Calculated properties

Task: estimate the HSEsol result for the (110) surface of WFe2Al (space group P4/mmm) (16.1 Å film) (remark: doubtful: it includes the strain energy of another functional's geometry).
Answer: surface energy 2.77 J/m2

Q: What does PBEsol give for ScRu₂Bi(110) (space group Fm-3m) (slab thickness = 4.5 Å)?
A: The surface energy is 1.47 J/m2.